Pt3 S5 Te1 in Cm; HSE06+D3(BJ); E_form: -0.5 eV per atom
Cu1 Rh1 Te4 in P2/m, at 2 GPa; PBEsol (remark: without LO-TO splitting); top zone-centre optical mode: 216 cm^-1
Ba1 Ni1 in P63/mmc, same cell size and shape as BaPt; PBEsol+DMFT; largest lasting magnetic moment of any d shell in the paramagnetic regime: 0.084 Bohr magnetons; max. instantaneous d moment: 0.885 Bohr magnetons; quasiparticle mass renormalisation: 1.197
RbK5P2 in P3m1, -1.5% biaxial strain in the (0001) plane; HSE06; theoretical Eg: 0.8 eV
Cu1 K1 Mg1 S2 in P2/c, +4.5% [001]/[010] shear strain; r2SCAN (remark: without LO-TO splitting); top zone-centre optical mode: 415 cm^-1
Mg4SiGeO8 in P3m1; PET-OMat-S+D3(BJ) (machine-learned potential); polycrystalline transverse sound velocity: 4.272 km s⁻¹; θD from the mean sound velocity: 640.4 K
Ba1 Sr1 Te2 in R3m; PBEsol; electron band mass: 0.47 m₀
As1 Ga3 In1 P3 in R3m, (0001)-plane biaxial strain: -1.5%; r2SCAN; ΔE vs. the undeformed cell: 5.511 meV per atom; ⟨σ∥⟩ (tension positive): -2.719 GPa
Ge1 Mo2 Si7 W2 in I4mm, at 1.5 GPa; PBEsol; lowest zone-centre optic mode frequency (negative when imaginary): 153.4 cm^-1
C1 Ge4 Si3 in P3m1; OFR2; E_form: 0.3 eV per atom
Cd4 Hg1 Te5 in R3m; PBEsol; VRH shear modulus G: 14.12 GPa; Young's modulus (Voigt–Reuss–Hill average): 38.04 GPa; elastic stiffness c11: 64.39 GPa; elastic stiffness c12: 32.09 GPa; elastic stiffness c13: 28.12 GPa
Hg2 Mg1 Te3 in P3m1; GAM; VRH shear modulus G: 11.79 GPa; Young's modulus (Voigt–Reuss–Hill average): 30.95 GPa; elastic stiffness c11: 46.89 GPa; elastic stiffness c12: 20.05 GPa; elastic stiffness c13: 16.15 GPa; elastic stiffness c33: 48.85 GPa